Hf₂Pb₂N (No. 164)
functional: DFT (r2SCAN)
bulk modulus B_0: 54 GPa

AlTi₃O₈ (No. 12)
functional: r2SCAN+U
bulk modulus B_0: 179 GPa

Na₃Li(C₂O₄)₂ (No. 2)
functional: r2SCAN+rVV10
bulk modulus B_0: 38 GPa

Ca₂TiO₄ (No. 61)
functional: DFT (r2SCAN)
bulk modulus B_0: 148 GPa

Ta₂Ru₄SnGe (No. 164)
functional: DFT (r2SCAN)
bulk modulus B_0: 226 GPa

Y6Co2Zn (Immm)
functional: DFT (r2SCAN)
bulk modulus B_0: 53 GPa

B₁₄As₃P₁₁ (No. 5)
functional: r2SCAN+rVV10
bulk modulus B_0: 165 GPa

Sm₂MnInO₆ (No. 14)
functional: r2SCAN+U
bulk modulus B_0: 147 GPa